[ωB97M-V//ωB97X-D3(BJ)] gas-phase dissociation GaCl3(py)⁺ → GaCl2(py)⁺ + Cl, py: pyridine (remark: not checked against measurements): dissociation energy at 0 K = 0.79 eV
[HSE06 on r2SCAN geometries] amorphous In-Ga-Zn oxide (In:Ga:Zn = 2:1:2), Zn atom (neighbours O at 1.90, 2.03 and 2.06 Å; nearest metal Zn at 2.61 Å; 2.2 Å from the defect) at an O vacancy (charge +1; the missing O was bonded to 1 In, 1 Ga and 1 Zn; nearest metals In at 2.1 Å, Zn at 2.2 Å, Ga at 2.5 Å, Zn at 3.4 Å and Zn at 3.5 Å) (remark: not checked against measurements; a learned potential made the glass; it may ionize in a larger cell; the isotropic part lacks core polarization; this form is never the stable one in HSE06): isotropic part of the ⁶⁷Zn hyperfine interaction = 152 MHz, smallest-magnitude ⁶⁷Zn A-tensor principal component = 145 MHz, ⁶⁷Zn hyperfine principal value (intermediate in magnitude) = 145 MHz, principal value of A(⁶⁷Zn) with the largest magnitude = 166 MHz
[HISS] W substituting for Ga, with H added, near the a-SiO2/a-InGaZnO4 interface, 2.7 Å into the a-InGaZnO4 from interface 1 (remark: one site in one model; shallow levels aren't counted; the passivant doesn't stay bonded at the defect; includes a wider rearrangement of the stack; its depth differs with its charge): stable charge state across the a-InGaZnO4 band gap = 4 e
[HSE06 ΔSCF on r2SCAN+rVV10 geometries] bare Si(100), with buckled dimers (p(2×2)), surface Si atom (bonded to 3 Si, and to N of the adsorbate; 0.2 Å below the adsorbate-free surface's top heavy atom) beside the adsorbed product of the step Hf(NEtMe)4 → Hf(NEtMe)3* + NEtMe*, coverage 0.85 per nm² (remark: its lab check passed, but had no case like this; the product may have lower forms): Si 2p3/2 binding energy (referenced to the vacuum level of the adsorbate-free surface, calibrated to one measured line) = 104.56 eV, Si 2p3/2 core-level shift with respect to the substrate line = 0.26 eV
[RPBE//r2SCAN+rVV10] α-cristobalite SiO2(101) with 4.9 single silanols per nm², reaction O-HfCl3* + H2 → O-HfHCl2* + HCl (co-reactant's ligand exchange; following O-H* + HfCl4 → O-HfCl3* + HCl; the grafted Hf is bonded to one O and one OH of the surface), 1.63 nm² cell (remark: not checked against measurements): binding energy before reaction (negative if bound) = 0.01 eV, overall reaction energy, from separated reactants to separated products = 1.66 eV, pre-desorption reaction energy, from separated reactants to adsorbed products = 1.55 eV, desorption energy of the gas-phase product = 0.11 eV
[ωB97M-V//ωB97X-D3(BJ)] unimolecular decomposition FeCl3⁻ → Cl⁻ + FeCl2 in vacuum (remark: not checked against measurements; unsure, as CCSD(T) disagrees): dissociation energy at 0 K = 2.88 eV
[PBEsol on r2SCAN+rVV10 geometries] Y-substituted perovskite SrHfO3 (1 Y_Hf + 1 H_i per 8 f.u.), minimum-energy configuration among those sampled, fully optimized, P1 symmetry, a ≤ b ≤ c in pseudocubic notation (remark: this method missed its lab check): ε∞,aa = 4.36, optical dielectric constant along the b axis = 4.29, ε∞ along c = 4.38
[r²SCAN] amorphous InGaZnO4, Zn atom (bonded to 4 O; 3.36 Å from the defect) at interstitial H (charge -1; as H on metal; nearest metals Zn at 1.7 Å, Ga at 1.7 Å, Zn at 2.7 Å, Ga at 3.2 Å and Ga at 3.2 Å) (remark: not checked against measurements; a learned potential made the glass; usually not the lowest form at this charge; without the cell's charged background, about 0.2 eV higher per unit of positive charge; with the core hole its sign may differ): initial-state contribution to the Zn 1s binding energy shift from the average over Zn atoms in the defect-free film = -0.10 eV, ΔEB(Zn 1s, initial state) with respect to the same site in the defect-free cell = 0.06 eV